Computed values

Formula	Space group	Method	Electron band mass [m_0]
Zn2HgCd2S5	R3m, No. 160	PBE	0.10